First-principles data

* hydroxylated α-cristobalite SiO$_2$(101) (single silanols, 4.9 OH/nm²), surface O atom (bonded to H and Si, and to Zr of the adsorbate; level with the adsorbate-free surface's top heavy atom) beside the adsorbed product of the step O-Zr(C5H5)(NMe2)2* + H → O-Zr(C5H5)(NMe2)* + HNMe2 (earlier: ZrCp(NMe2)3 binds at O-H and loses NMe2 as HNMe2), areal coverage of 0.61 per square nanometer: HSE06 ΔSCF on r2SCAN+rVV10 geometries (remark: its lab check passed, but had no case like this; the product may have lower forms; less sure, as electrons probably drifted into a level that the hole pulls down) O 1s XPS peak position on a binding-energy scale zeroed at the adsorbate-free surface's vacuum level and calibrated with one measured line 539.24 eV, O 1s chemical shift referenced to the substrate's own O 1s line 1.29 eV
* hydroxylated monoclinic HfO$_2$(-111) surface (2.3 terminal OH/nm², 2.3 bridging OH/nm²), O atom (bonded to H and C, and to Hf of the surface; donating an H bond to O) of intact adsorbed iPrOH, areal coverage of 0.76 per square nanometer: HSE06 ΔSCF on r2SCAN+rVV10 geometries (remark: its lab check passed, but had no case like this) O 1s XPS peak position on a binding-energy scale zeroed at the adsorbate-free surface's vacuum level and calibrated with one measured line 537.63 eV, O 1s chemical shift referenced to the substrate's own O 1s line 2.44 eV
* pristine (0001) facet of α-phase Al$_2$O$_3$, surface O atom (bonded to 5 Al; 2.2 Å below the adsorbate-free surface's top heavy atom; one of 2 alike) beside reacted AlEt3 (split into C2H5Al (on O) and 2 × C2H5 (on Al)), areal coverage of 0.73 per square nanometer: HSE06 ΔSCF on r2SCAN+rVV10 geometries (remark: its lab check passed, but had no case like this; other products may be lower) O 1s XPS peak position on a binding-energy scale zeroed at the adsorbate-free surface's vacuum level and calibrated with one measured line 535.63 eV, O 1s chemical shift referenced to the substrate's own O 1s line 0.39 eV
* bare amorphous InGaZnO4, O atom (in CHO2; bonded to C, and to In of the surface) of reacted HCOOH (split into CHO2 (on In and Zn) and H (on O)), coverage 0.86 per nm²: r2SCAN ΔSCF on r2SCAN+rVV10 geometries (remark: its lab check passed, but had no case like this; one small patch, and a learned potential made the glass; other products may be lower) O 1s XPS peak position on a binding-energy scale zeroed at the adsorbate-free surface's vacuum level and calibrated with one measured line 538.22 eV, O 1s chemical shift referenced to the substrate's own O 1s line 2.18 eV, initial-state O 1s chemical shift referenced to the substrate signal 0.94 eV, final-state contribution to the O 1s core-level shift relative to the substrate peak 1.24 eV